Simulation summary

[r2SCAN ΔSCF on r2SCAN+rVV10 geometries] TiN(100) (clean surface), surface Ti atom (bonded to 5 N, and to 2 C of the adsorbate; 0.1 Å below the adsorbate-free surface's top heavy atom) beside intact adsorbed benzaldehyde, coverage 0.86 per nm² (remark: its lab check passed, but had no case like this): titanium 2p3/2 core-electron binding energy shift (ΔCEBE) from the same level in the substrate = 0.19 eV, initial-state Ti 2p3/2 chemical shift referenced to the substrate signal = 0.25 eV, ΔBE_final(Ti 2p3/2) vs. substrate peak = -0.06 eV
[PBEsol ΔSCF on r2SCAN+rVV10 geometries] clean C54-TiSi2(001), surface Ti atom (bonded to 6 Si, and to O of the adsorbate; level with the adsorbate-free surface's top heavy atom) beside adsorbed atomic O, coverage 0.64 per nm² (remark: its lab check passed, but had no case like this; the thin slab distorts; the surface is metastable, as it has a lower form): titanium 2p3/2 core-electron binding energy shift (ΔCEBE) from the same level in the substrate = 0.72 eV
[r2SCAN ΔSCF on r2SCAN+rVV10 geometries] hydroxylated anatase TiO2(001) slab with 4.7 terminally bound OH per nm² of surface, Ti atom (in C9H21O3Ti; bonded to 3 O, and to 2 O of the surface) of the adsorbed product of the step O-H* + Ti(OiPr)4 → O-Ti(OiPr)3* + iPrOH, coverage 0.78 per nm² (remark: not checked against measurements; the real surface's full reconstruction is left out; the product may have lower forms; less sure for a transition metal in a compound): core-level Ti 2p3/2 binding-energy shift (relative to Ti bonded to 4 O in gaseous Ti(OiPr)4) = 0.23 eV, initial-state part of the Ti 2p3/2 shift (relative to Ti bonded to 4 O in gaseous Ti(OiPr)4) = 1.29 eV, final-state (screening) part of the Ti 2p3/2 shift (relative to Ti bonded to 4 O in gaseous Ti(OiPr)4) = -1.06 eV
[PBEsol ΔSCF on r2SCAN+rVV10 geometries] Ru(0001) with a quarter monolayer of atomic oxygen adsorbed at hcp hollows in a (2×2) arrangement, Ti atom (in ITi; bonded to I, and to 2 O and 2 Ru of the surface) of reacted TiI4 (split into ITi (on O and Ru) and 3 × I (on Ru)), coverage 0.99 per nm² (remark: not checked against measurements; other products may be lower; less sure for a transition metal in a compound): core-level Ti 2p3/2 binding-energy shift (relative to Ti bonded to 4 I in gaseous titanium tetraiodide, after adding the adsorbate-free surface's work function) = -2.82 eV
[r2SCAN ΔSCF on r2SCAN+rVV10 geometries] hydroxylated α-Al2O3(0001), with 15.3 bridging OH per nm², Ti atom (bonded to 4 O, and to O of the surface) of intact adsorbed Ti(OiPr)4, coverage 0.73 per nm² (remark: not checked against measurements; less sure, as electrons probably drifted into a level that the hole pulls down; less sure for a transition metal in a compound): core-level Ti 2p3/2 binding-energy shift (relative to Ti bonded to 4 O in gaseous Ti(OiPr)4) = -0.28 eV, final-state (screening) part of the Ti 2p3/2 shift (relative to Ti bonded to 4 O in gaseous Ti(OiPr)4) = -0.96 eV